Computed values

Compound  Functional  Remark  Step-foot adsorption energy, E_ads = E(slab+atom) − E(slab) − E(atom) [eV]
single tin adatom at a close-packed step of Au(100)  RPBE  the same calculation in r2SCAN+rVV10 missed its lab check on metal adatoms  -3.474